Calculated properties

When aqueous [Ba(HO2)(H2O)8]⁺ (capped square antiprismatic, singlet, ligand bound by 1 O, protonated at O; ligand, in any protonation state: peroxide) is calculated with ωB97M-V/SMD//B3LYP-D4 with no outer waters, the Wiberg bond index between Ba and the ligand O atom is 0.04, the smallest WBI between Ba and a coordinated water molecule is 0.03 and the largest Wiberg index between barium and any aqua ligand is 0.04.